DFT results

PBEsol predicts that Fe4Ni5PtCu2 (I4/mmm, No. 139) has a density of states N(E) averaged over approximately EF ± 0.4 eV of 0.942 states/eV per atom, a spin polarization P close to the Fermi level of -27.38 %, a maximum site-projected spin moment of 2.597 μB and an energy relative to the composition-weighted average of Fe2Ni3Cu and Fe2Pt3Cu in their P4/mmm forms of 2.113 meV/atom. r2SCAN predicts that a neutral aluminum-site vacancy in La6YAl (P4/mmm, No. 123) (supercell of 32 atoms) has an average outward movement of the atoms coordinating the defect site of 0.084 Å and a maximum displacement of a host atom from its unrelaxed position of 0.152 Å. HISS predicts that the Ti5In2Bi(100) surface (I4/mmm, No. 139) (d_slab = 6.3 Å) (remark: doubtful: it includes the strain energy of another functional's geometry) has a surface formation energy of 1.56 J m-2. r²SCAN+SOC gives a neutral niobium-site vacancy in Cs2NbCl4I2 (I4/mmm, No. 139) (36-atom cell, μi = μi(pure element)) (remark: doubtful: it includes the strain energy of another functional's geometry) a ΔEf of 5.26 eV. r²SCAN+D3(BJ) predicts that boron at the oxygen position (6-fold site) in BaNb4O6 (P4/mmm, No. 123) (1 out of 24) has a substitution energy E_sub of 7.18 eV. HSE12s predicts that the Nb4CrN5(001) surface (I4/m, No. 87) (d_slab = 6.5 Å) has a maximum site-projected spin moment of 3.260 μB. r2SCAN predicts that neutral silver on the gold site (site 2 of 2) in Mg2Sc2Au2AgZn (P-4m2, No. 115) (supercell of 32 atoms) has a density of states N(E) averaged over approximately EF ± 0.4 eV of 0.501 states/eV per atom. PBEsol predicts that the (0001) surface of Au6GeBi2 (P-3m1) (17.4 Å film) has a workfunction of 4.78 eV. SevenNet-0 (machine-learned potential) predicts that the Ag8Cu(001) surface (P-1, No. 2) (d_slab = 12.2 Å) has a surface formation energy of 0.87 J m-2. r2SCAN gives a neutral Ti-on-Mn antisite in TiMo2Mn (F-43m) (32-atom cell) an average outward movement of the atoms coordinating the defect site of 0.060 Å and a maximum displacement of a host atom from its unrelaxed position of 0.074 Å. HSE06 gives Ba3Si2GeO9 (R-3m, No. 166) a formation energy from the elements of -2.64 eV atom⁻¹. PBEsol predicts that Mg3Y3AuCu2 (P-62m, No. 189) has a bulk elastic modulus of 68 GPa. r²SCAN+D3(BJ)-ATM gives O substituting for N in Ti4MoC4N (R-3m) (1 in 4) a density of states N(E) averaged over approximately EF ± 0.4 eV of 0.349 states/eV per atom. r2SCAN gives Pd9NiIn2 (P4/mmm) a density of states N(E) averaged over approximately EF ± 0.4 eV of 0.850 states/eV per atom. rVV10 predicts that iodine at the sulfur position (site 4 of 7) in TaW3S7Te (P3m1, No. 156) (1 out of 28) has a density of states N(E) averaged over approximately EF ± 0.4 eV of 0.316 states/eV per atom. PBEsol predicts that the (010) surface of Ag2InSe2S (Cc) (12.5 Å film) has a density of states N(E) averaged over approximately EF ± 0.2 eV of 0.612 states/eV per atom. DD-r²SCANH+SOC predicts that lutetium at the yttrium position in ordered YSc1.5In1.5N4 (C2/m, No. 12) (1 out of 4) has a calculated maximum gap around the Fermi energy of 2.580 eV and a calculated energy gap between occupied and unoccupied states of 2.580 eV. PET-OMAD-S (machine-learned potential) predicts that Ga2AlTe4 (I-42m) has a formation energy from the elements of -0.23 eV atom⁻¹. PBEsol gives a neutral oxygen-site vacancy (site 3 of 3) in UCd2O5 (C2/c, No. 15) (supercell of 32 atoms) an average outward movement of the atoms coordinating the defect site of -0.270 Å and a maximum displacement of a host atom from its unrelaxed position of 0.589 Å. MACE-MPA-0 (machine-learned potential) predicts that germanium at the arsenic position in Sr2YAsO6 (R-3, No. 148) (1 out of 4) has a substitution energy E_sub of -0.14 eV. r2SCAN predicts that indium at the tin position (site 1 of 3) in AuSn4Sb3 (Pmn21, No. 31) (1 out of 16) has a substitution energy E_sub of -0.17 eV. RS-DDH predicts that Y substituting for Bi in rhombohedral Bi2Se3 (R-3m) (1 in 14) has a calculated maximum gap around the Fermi energy of 0.962 eV and a calculated energy gap between occupied and unoccupied states of 0.962 eV. In the lab, undoped Bi2Se3 (tetradymite, R-3m) shows a band gap of 0.27 eV (298 K). PET-OMat-S (machine-learned potential) gives Sc2Ni6Si (P-3m1, No. 164) a bulk elastic modulus of 156 GPa. PBEsol+DMFT predicts that Ni2AgSi (P4/mmm, No. 123) has a largest persistent d-electron local moment in the paramagnet of 0.030 μB, a maximum short-time (τ = 0) d-shell moment of 0.952 μB and a mass enhancement m*/m of 1.183.